| formula | space group | system | theory | remark | complex binding energy (positive if bound) for (V_Ge-Hᵢ) (q = -2) formed from V_Ge (q = -1) + Hᵢ (q = -1) [eV] |
|---|---|---|---|---|---|
| zinc-blende SiGe | F-43m | vacancy of Ge next to interstitial H, an ordered alloy | HSE06 | v_Ge–H_i(-2) can rearrange into a lower defect; v_Ge(-1) can rearrange into a lower defect | 1.87 |